Compound, Space group, System, Theory, Remark, Result
aqueous half-reaction [Cu(OH)4]⁻ + H⁺ + e⁻ ⇌ [Cu(OH)3(H2O)]⁻, -, -, LC-ωPBE-D3(BJ)/SMD//B3LYP-D4 with no outer waters, the same calculation in ωB97M-V/SMD missed its lab check; the method's mean absolute error on like measurements is 0.44 V, standard reduction potential vs SHE 1.56 V
gaseous SbH2(OEt)⁻, -, "doublet, anion of: ethoxodihydridoantimony", ωB97X-D3(BJ), -, highest Hirshfeld spin population on one lone H on the central Sb 0.08; Hirshfeld spin population on the ethoxo ligand 0.17
CuAu-I ordered InGaAs2, P-4m2, "Si on In's site, an ordered alloy, in its lowest form at each charge", DD-r2SCAN, not checked against measurements, "lowest principal value of the elastic dipole (positive if it expands the crystal) (charge +1, Fermi level at the valence band top) -8.3 eV; middle principal value of the elastic dipole (positive if it expands the crystal) (charge +1, Fermi level at the valence band top) -4.1 eV; highest principal value of the elastic dipole (positive if it expands the crystal) (charge +1, Fermi level at the valence band top) -4.1 eV"
HZO, "Pc, No. 7", "Zr vacancy, spin magnetic moments of 1 and 0 μB in charge states -1 and -2, respectively", HISS, "the host also self-traps holes; from an extrapolated curve; such barriers missed their lab check, and real ones can be far lower", classical capture barrier from the configuration-coordinate curves (hole capture at charge -2) 0.09 eV
polar orthorhombic (Pca21) ZrO2 with Si on 3.12% of the cation sites and uncompensated vacancies on 1.56% of the O sites, -, "stress-free, one quasi-random Zr31SiO63 cell, single domain, axis 1 the long one and 3 along the polarization as counted from fluorite", LDA, not checked against measurements, elastic constant C44 84 GPa; elastic constant C55 85 GPa; elastic constant C66 121 GPa
gas-phase dissociation MoCp(CO)(NO) → MoCp(NO) + CO, -, -, ωB97M-V//ωB97X-D3(BJ), not checked against measurements; the double hybrid and the other functionals disagree; a ground state's spin is unsure; spin-contaminated, bond dissociation energy at 0 K 1.90 eV
an O vacancy near the interface of SiO2 on 4H-SiC(11-20), -, "3.0 Å into the amorphous SiO2 from interface 2, at a site bonded to 2 Si", HSE, one site in one model; a metastable level; this method missed its lab check, transition level above valence band of 4H-SiC (+2/+1) 0.72 eV; transition level below conduction band of 4H-SiC (+2/+1) 2.41 eV; transition level above valence band of amorphous SiO2 (+2/+1) 2.89 eV; transition level below conduction band of amorphous SiO2 (+2/+1) 4.58 eV
gas-phase dissociative electron attachment e⁻ + MoCl4(NEtMe) → MoCl4⁻ + NEtMe, -, -, PBE0-D3(BJ)//ωB97X-D3(BJ), not checked against measurements, thermochemical threshold energy at 0 K -0.94 eV
perovskite SrTiO3:Ba (3 Ba_Sr per 4 f.u.), -, "lowest arrangement found, (111) film at 0% biaxial strain, space group Pm, pseudocubic axes a ≤ b ≤ c", LDA, "the same calculation in r2SCAN+rVV10 missed its lab check; for one orientation of the dopants; the cell is polar, so this may be a frozen ferroelectric's response; r2SCAN+rVV10 missed a lab check of how strain shifts anatase's soft mode; omits the quantum motion that keeps real SrTiO3 non-polar", soft-mode frequency along a 101 cm-1; soft-mode frequency along b 96 cm-1; soft-mode frequency along c 96 cm-1; soft-mode share of the ionic permittivity along a 0.22; soft-mode share of the ionic permittivity along b 0.15; soft-mode share of the ionic permittivity along c 0.15
"wurtzite GaN with 16.7% Sc on the cation sublattice, the Sc atoms filling neighboring basal planes in turn", -, "Ga40Sc8N48 supercell, cell shape and volume relaxed to zero stress", GGA-PBEsol, not checked against measurements, longitudinal sound speed along c at open circuit 7.65 km/s
cubic diamond (carbon), -, "N in an interstitial position, -1 charge state, 1 × 10²⁰ defects per cm³, excluding phonon scattering by free carriers", HSE06 (partly with r2SCAN force constants) + T-matrix and Boltzmann transport, "the same calculation in r2SCAN missed its lab check on dopants that give free carriers; from a small supercell, whose images affect the defect strongly", mean phonon-defect scattering rate from the force-constant change alone (4 THz) 0.085 ns⁻¹; mean phonon-defect scattering rate from the force-constant change alone (6 THz) 0.49 ns⁻¹; mean phonon-defect scattering rate from the force-constant change alone (8 THz) 2.1 ns⁻¹; mean phonon-defect scattering rate from the force-constant change alone (12 THz) 15 ns⁻¹; mean phonon-defect scattering rate from the force-constant change alone (16 THz) 71 ns⁻¹; mean phonon-defect scattering rate from the force-constant change alone (24 THz) 79 ns⁻¹
reaction Ru(CH2CHCHCH2)(PhEt)* + O* → Ru(cyclo[C(CHCH3)CHCHCHCHCH])(CH2CHCHCH2)* + OH* on Ru(0001), -, PhEt: ethylbenzene, rev-vdW-DF2, this method puts whole depositions too far uphill, reaction energy (each species adsorbed separately) -0.49 eV
gaseous RuH2Cl⁺, -, "quintet, rearranged, cation of: chlorodihydridoruthenium", ωB97X-D3(BJ), a ground state's spin is unsure, zero-point energy 0.389 eV
bond cleavage in isolated HfCl2(NH2)⁻ giving HfCl2 + NH2⁻, -, -, ωB97M-V//ωB97X-D3(BJ), not checked against measurements, dissociation energy at 0 K 4.69 eV
the reaction Rh(C2H4)2(Cp)* → Rh(cyclo[CCHCHCHCH])(C2H4)2* + H* on Al/Rh-terminated RhAl(110), -, -, r2SCAN+rVV10//rev-vdW-DF2, this method puts whole depositions too far uphill, reaction energy (each species adsorbed separately) -1.25 eV
amorphous In-Ga-Zn oxide (In:Ga:Zn = 1:2:1), -, "O atom (bonded to 1 In, 1 Ga and 1 Zn at 1.81 to 2.15 Å), defect-free, quenched sample 4", r²SCAN, "such values missed their lab check; a learned potential made the glass; the sign means little, as η is near 1", quadrupole coupling C_Q of ¹⁷O 4.42 MHz; field-gradient asymmetry η 0.97
gaseous tris(acetylacetonato)aluminium (Al(acac)3), -, "C atom (bonded to 3 H and C; one of 6 alike), single molecule in vacuum", PBEsol ΔSCF on r2SCAN+rVV10 geometries, "its lab check passed, but lacked some of these elements", "core-level C 1s binding energy (from the vacuum level, calibrated to one measured line) 290.45 eV; core-level C 1s binding-energy shift (relative to C bonded to 4 H in gaseous CH4) -0.39 eV"
the reaction HBr* → Br* + H* on Si-terminated C54-TiSi2(111) precovered with 8.8 Br per nm², -, 1.36 nm² cell, harmonic transition-state theory on r2SCAN+rVV10//rev-vdW-DF2, "the same calculation in rev-vdW-DF2 missed its lab check on clean surfaces' barriers; the surface itself rearranges; the layer has a lower arrangement that the search missed; the layer rearranges into a higher form than its reference, and a lower one may exist; the search may have missed a lower arrangement of the layer; may include a further rebuilding of the surface; the layer is metastable", "log10 of the backward rate constant in s⁻¹ (300 °C, per site at unit coverages) -4.6"
gaseous Mg(OH)(OiPr), -, name: hydroxo(isopropoxo)magnesium, ωB97M-V//ωB97X-D3(BJ), -, change in the cation's energy on relaxing from the neutral's geometry -0.43 eV
antipolar orthorhombic (Pbca) ZrO2 with Al on 6.25% of the cation sites and compensating vacancies on 1.56% of the O sites, -, "clamped to the polar phase's (001) plane at +2% biaxial strain, in its own lowest orientation, one quasi-random Zr30Al2O63 cell", HSE06 on r2SCAN+rVV10 geometries, not checked against measurements; the polar phase is strongly distorted, highest filled level relative to the polar Pca21 film's (aligned at the anions) 0.02 eV; lowest empty level relative to the polar Pca21 film's (aligned at the anions) 0.16 eV
amorphous In-Ga-Zn-O (In:Ga:Zn = 10:1:1), -, "O atom (bonded to 2 In and 1 Ga; 3.08 Å from the defect) at an O vacancy holding one H (charge -1; as H on metal; the missing O was bonded to 3 In; nearest metals Ga at 1.6 Å, In at 2.1 Å, In at 2.1 Å, In at 2.2 Å and In at 3.9 Å)", r²SCAN, "not checked against measurements; a learned potential made the glass; it may ionize in a larger cell; metals trap two of the electrons, and in HSE06 such forms are almost never as stable as charge +1; without the cell's charged background, about 0.2 eV higher per unit of positive charge; with the core hole its sign may differ", initial-state O 1s binding-energy shift (relative to its element's mean in the defect-free film) 0.42 eV; initial-state O 1s binding-energy shift (relative to the same atom without the defect) 0.17 eV
[CeF(OH)(H2O)6]⁺(aq), -, "dodecahedral, doublet", B3LYP-D4/C-PCM with 12 explicit outer waters, -, mean bond length from Ce to F 2.326 Å; mean bond length from Ce to hydroxide 2.411 Å; mean bond length from Ce to water 2.643 Å; number of hydrogen bonds donated to the outer waters 12; number of hydrogen bonds accepted from the outer waters 7
"MFM capacitor at 0 V (ferroelectric: Pca21 Hf0.5Zr0.5O2 (001), both electrodes: W (001))", -, "8 cation monolayers, no alloy disorder, single-domain state, abrupt contacts to bcc W strained onto the film, P defined relative to centrosymmetric cubic fluorite", LDA on r2SCAN+rVV10 geometries, the same calculation in HSE06 missed its lab check; the electrode is strained by up to 5.2%, electron barrier (interface that the polarization points away from) 1.13 eV; electron barrier (interface that the polarization points toward) 1.31 eV; hole barrier (interface that the polarization points away from) 2.86 eV; hole barrier (interface that the polarization points toward) 2.67 eV
the reaction Ni(EtCp)* → Ni* + (EtCp)* on Al/Ni-terminated NiAl(110), -, -, rev-vdW-DF2, -, Ni-C distance in the transition state (breaking bond) 2.95 Å; magnitude of the transition state's imaginary frequency (rigid slab) 61 cm-1; net Bader charge on the adsorbate in the transition state -1.16 e; zero-point correction to the forward barrier -0.09 eV
gas-phase reaction Al(C2H5)2Cp → AlH(C2H5)Cp + C2H4, -, -, ωB97M-V//PBE0-D3(BJ), this method missed its lab check on main-group barriers, activation enthalpy at 298 K (one step) 161.7 kJ/mol
O substituting for S in an isolated 2H-MoS2 monolayer biaxially stretched by 2%, -, -, HSE, "such sites, shapes and spins missed their lab check", "net spin moment (charge 0) 0.0 μB; distance from the O atom to its nearest neighbour, Mo (charge 0) 2.06 Å; Bader charge of the O atom (charge 0) -1.08 e"
amorphous GaZnO_x (Ga/Zn = 1/1), -, interstitial H (charge -1; with two electrons trapped on metals), r²SCAN, "not checked against measurements; a learned potential made the glass; without the cell's charged background, about 0.2 eV higher per unit of positive charge; with the core hole its sign may differ; some sites may ionize in a larger cell; most sites include a lasting rearrangement of the glass; most sites are probably less stable than at charge +1", "initial-state O 1s binding-energy shift (averaged over the O other than a hydroxyl's within 4 Å of the defect, relative to the same atoms without it, mean over 8 sites) -0.06 eV; initial-state O 1s binding-energy shift (averaged over the O other than a hydroxyl's within 4 Å of the defect, relative to the same atoms without it, lowest of 8 sites) -0.16 eV; initial-state O 1s binding-energy shift (averaged over the O other than a hydroxyl's within 4 Å of the defect, relative to the same atoms without it, highest of 8 sites) 0.12 eV"
(111)-oriented silicon in which every top surface atom carries one H atom, -, "etch step (*Si)3Si• + CF4(g) → (*Si)3SiF + CF3(g) (the dangling bond taking F from CF4), supercell cross-section 1.15 nm²", transition-state theory on HSE06-D3(BJ)//r2SCAN+rVV10, this method missed its lab check on barriers; semilocal DFT tends to lower or remove radicals' barriers, "log10 of the rate of crossing the barrier in s⁻¹ (from the gas at 1 Torr, per free site, 25 °C) -21.1; log10 of the rate of crossing the barrier in s⁻¹ (from the gas at 1 Torr, per free site, 250 °C) -10.5; log10 of the rate of crossing the barrier in s⁻¹ (from the gas at 1 Torr, per free site, 600 °C) -4.7; log10 of the rate constant of crossing the barrier in s⁻¹ (from the adsorbed state, 25 °C) -12.7"
"SiH2(NHtBu)2 adsorbed on fluorinated β-Ga2O3(010), with 2.9 terminal F and 8.7 bridging F per nm²", -, "coverage 0.49 per nm², reacted: split into SiC8H21N2F (with F from the surface, on Ga) and H (on Ga), 1 Si-H bond opened", r2SCAN+rVV10, "not checked against measurements; the surface is metastable, as it has a lower form; other products may be lower", reactive adsorption energy from the gas (negative if exothermic) -3.22 eV
gaseous Ca(O2CH)2, -, name: bis(formato)calcium, binary-encounter-Bethe (BEB) theory on Hartree-Fock orbitals with an ωB97M-V threshold, not checked against measurements, peak total electron-impact ionization cross section 11.2 Å²; electron energy at the peak of the ionization cross section 92 eV
rock-salt polymorph of MgO, -, "(001) epilayer, biaxial strain +1%, SG I4/mmm, pseudocubic a ≤ b, single domain, T = 0 K, const. strain", LDA, "not checked against measurements; r2SCAN+rVV10 misses the rise in permittivity seen in real (Be,Mg)O films", permittivity between fields of ±1 MV/cm (normal to the film) 8.63; polarization induced by 1 MV/cm (normal to the film) 0.68 μC/cm²; energy density stored at 1 MV/cm (normal to the film) 0.34 J/cm³
the gas-phase dissociative electron attachment e⁻ + Ni(PF3)2 → Ni(PF3)⁻ + PF3, -, -, ωB97M-V//ωB97X-D3(BJ), not checked against measurements, thermochemical threshold energy at 0 K 0.87 eV